Calculated properties

We ran Meep, on r²SCAN on Sr2AuSi3 (space group Fddd) and found that its extinction ratio of the wire-grid polarizer at 365 nm is 30.5 dB and its TM transmittance of the wire grid at 365 nm is 65 %. When Ti2WRe5 (space group R-3m) is calculated with Meep, on r²SCAN, the extinction ratio of the wire-grid polarizer at 365 nm is 45.4 dB and the TM transmittance of the wire grid at 365 nm is 61 %. When SrV2O5 (space group Pmmn) is calculated with Meep, on r²SCAN+U with the gap of HSE06, the extinction ratio of the wire-grid polarizer at 365 nm is 0.6 dB and the TM transmittance of the wire grid at 365 nm is 95 %. When Ag2Rh4Ir6Sb8Te7Se9 (space group P3) (gap: HSE06, wavelength: 365, period: 100, width: 30, height: 150) is calculated with Meep, on r²SCAN+rVV10, the extinction ratio of the wire-grid polarizer at 365 nm is 42.7 dB and the TM transmittance of the wire grid at 365 nm is 62 %. We ran Meep, on r²SCAN+rVV10 on AgRh2Ir3Sb4Te8 (space group P-3) (gap: HSE06, wavelength: 365, period: 100, width: 30, height: 150) and found that its extinction ratio of the wire-grid polarizer at 365 nm is 43.5 dB and its TM transmittance of the wire grid at 365 nm is 62 %. When Ca2CoVO6 (space group P21/c) is calculated with Meep, on r²SCAN+U with the gap of HSE06, the extinction ratio of the wire-grid polarizer at 365 nm is 20.1 dB and the TM transmittance of the wire grid at 365 nm is 70 %. We ran Meep, on r²SCAN+rVV10 on Sc2SiSe (space group I4_1/amd) and found that its extinction ratio of the wire-grid polarizer at 365 nm is 23.6 dB and its TM transmittance of the wire grid at 365 nm is 65 %. We ran Meep, on r²SCAN on Sr8Au3Si12 (space group Cmm2) and found that its extinction ratio of the wire-grid polarizer at 365 nm is 30.3 dB and its TM transmittance of the wire grid at 365 nm is 65 %. When AgRh2Ir3Sb4Te2Se6 (space group P3) is calculated with Meep, on r²SCAN+rVV10, the extinction ratio of the wire-grid polarizer at 365 nm is 41.0 dB and the TM transmittance of the wire grid at 365 nm is 62 %. When Ti2CoRu2IrAl2 (space group R3m) is calculated with Meep, on r²SCAN with the gap of HSE06, the extinction ratio of the wire-grid polarizer at 365 nm is 51.9 dB and the TM transmittance of the wire grid at 365 nm is 53 %.